Calculated properties

When LiYMg2S4 (space group #10) is calculated with r2SCAN meta-GGA, the average QTAIM atomic volume of Li is 3.8 Å3, the average QTAIM atomic volume of Y is 13.9 Å3, the average QTAIM atomic volume of Mg is 5.7 Å3 and the average QTAIM atomic volume of S is 30.5 Å3. We ran r2SCAN meta-GGA on Mg2Pd3Sb2 (space group R3m) and found that its average QTAIM atomic volume of Mg is 6.1 Å3, its average QTAIM atomic volume of Pd is 22.1 Å3 and its average QTAIM atomic volume of Sb is 26.4 Å3. When Co2NiRh (space group #139) is calculated with r2SCAN meta-GGA, the average QTAIM atomic volume of Co is 10.5 Å3, the average QTAIM atomic volume of Ni is 10.9 Å3 and the average QTAIM atomic volume of Rh is 15.0 Å3. We ran r2SCAN+rVV10 on Sr2HgP2 (space group #36) and found that its average QTAIM atomic volume of Sr is 19.8 Å3, its average QTAIM atomic volume of Hg is 25.8 Å3 and its average QTAIM atomic volume of P is 33.7 Å3. When Pd6CuSe2 (space group #69) is calculated with r2SCAN meta-GGA, the average QTAIM atomic volume of Pd is 15.8 Å3, the average QTAIM atomic volume of Cu is 10.8 Å3 and the average QTAIM atomic volume of Se is 16.2 Å3. When ErNiB4 (space group #55) is calculated with r2SCAN meta-GGA, the average QTAIM atomic volume of Er is 12.6 Å3, the average QTAIM atomic volume of Ni is 10.0 Å3 and the average QTAIM atomic volume of B is 8.5 Å3. We ran r2SCAN+rVV10 on C7H2BrF4NO (space group #2) and found that its average QTAIM atomic volume of C is 8.4 Å3, its average QTAIM atomic volume of H is 3.9 Å3, its average QTAIM atomic volume of O is 16.3 Å3, its average QTAIM atomic volume of N is 12.3 Å3, its average QTAIM atomic volume of Br is 32.3 Å3 and its average QTAIM atomic volume of F is 14.3 Å3. We ran r2SCAN meta-GGA on La2Ag3Zn2 (space group #63) and found that its average QTAIM atomic volume of La is 24.2 Å3, its average QTAIM atomic volume of Ag is 25.5 Å3 and its average QTAIM atomic volume of Zn is 18.2 Å3. When FeNiIr (space group #44) is calculated with r2SCAN meta-GGA, the average QTAIM atomic volume of Fe is 9.8 Å3, the average QTAIM atomic volume of Ni is 10.6 Å3 and the average QTAIM atomic volume of Ir is 16.7 Å3. We ran r2SCAN+U on PbFe2PaO8 (space group #119) and found that its average QTAIM atomic volume of Pb is 13.3 Å3, its average QTAIM atomic volume of Fe is 9.7 Å3, its average QTAIM atomic volume of Pa is 14.5 Å3 and its average QTAIM atomic volume of O is 13.9 Å3. When Y5NiCu4 (space group #123) is calculated with r2SCAN meta-GGA, the average QTAIM atomic volume of Y is 16.5 Å3, the average QTAIM atomic volume of Ni is 23.8 Å3 and the average QTAIM atomic volume of Cu is 24.5 Å3. When Pd8SnSi2 (space group #12) is calculated with r2SCAN meta-GGA, the average QTAIM atomic volume of Pd is 16.3 Å3, the average QTAIM atomic volume of Sn is 17.1 Å3 and the average QTAIM atomic volume of Si is 9.9 Å3. We ran r2SCAN meta-GGA on TaNb14Pd (space group Cmmm) and found that its average QTAIM atomic volume of Ta is 18.7 Å3, its average QTAIM atomic volume of Nb is 17.5 Å3 and its average QTAIM atomic volume of Pd is 20.5 Å3. When Mg2CrH6 (space group #225) is calculated with r2SCAN meta-GGA, the average QTAIM atomic volume of Mg is 5.8 Å3, the average QTAIM atomic volume of Cr is 11.1 Å3 and the average QTAIM atomic volume of H is 8.2 Å3. When CaCo2B6 (space group #71) is calculated with r2SCAN meta-GGA, the average QTAIM atomic volume of Ca is 11.2 Å3, the average QTAIM atomic volume of Co is 9.5 Å3 and the average QTAIM atomic volume of B is 8.1 Å3. We ran r2SCAN+U on rutile-type nickel fluoride and found that its average QTAIM atomic volume of Ni is 8.8 Å3 and its average QTAIM atomic volume of F is 12.3 Å3.